Calculated properties

At the DFT (r2SCAN) level, tetragonal AlCuV (P4/nmm) shows an atomic volume of 13.2 Å3/atom. According to hybrid DFT (HSE06), monoclinic La5Si2O12 (C2/m) has an atomic volume of 14.3 Å3/atom.